Simulation summary

[r²SCAN] Ag2La (space group Imma, #74): plasma energy = 3.84 eV, Fermi velocity v_F (rms) = 4.13 ×10⁵ m/s, electrical resistivity times electron MFP = 15.2 ×10⁻¹⁶ Ω m², smallest intraband plasma frequency = 3.37 eV, maximum plasma frequency = 4.30 eV, ρλ product along the best axis = 12.9 ×10⁻¹⁶ Ω m²
[r²SCAN] Sr2IrIn (space group Amm2): interband ε_2 at 3 eV = 8.0, interband ε_2 at 5 eV = 2.2
[r2SCAN+rVV10] C9H8BrNO2 (space group P-1): mean atoms-in-molecules (AIM) charge on C = 0.01 e, mean atoms-in-molecules (AIM) charge on H = 0.08 e, mean atoms-in-molecules (AIM) charge on O = -0.52 e, mean atoms-in-molecules (AIM) charge on N = 0.34 e, mean atoms-in-molecules (AIM) charge on Br = -0.02 e
[r²SCAN] Zn8Ag4La (space group I4/mmm, #139): V/N = 17 Å3/atom
[r²SCAN] SmAu2Si2 (space group I4/mmm): elastic shear modulus = 54.2 GPa, modulus of elasticity = 142 GPa, transverse contraction ratio = 0.31, mass per unit volume = 10.7 g/cm3, K = 124 GPa, universal anisotropy index A^U = 0.53
[r²SCAN] In6ZnMg10 (space group P-31m, #162): per-atom electron population of the occupied Zn(3d) states = 10, centre of gravity of the occupied Zn 3d states with respect to the Fermi energy = -7.58 eV, per-atom electron population of the occupied In(5s) states = 1.7, centre of gravity of the occupied In 5s states with respect to the Fermi energy = -5.56 eV, per-atom electron population of the occupied In(5p) states = 3.2, centre of gravity of the occupied In 5p states with respect to the Fermi energy = -2.57 eV
[r2SCAN+U] Magnéli phase W10O29: calculated band gap including spin-orbit coupling = 0.00 eV
[r²SCAN] NbHf3C4 (space group R-3m, #166) (remark: metallic, and in good metals electrons carry most of the heat): Pugh ratio (K/G) = 1.27, P-wave velocity V_P = 6.82 km/s, shear wave velocity = 4.22 km/s, Debye velocity = 4.65 km/s, Debye temperature (Θ_D) = 603 K, amorphous limit of the lattice thermal conductivity = 1.6 W/m-K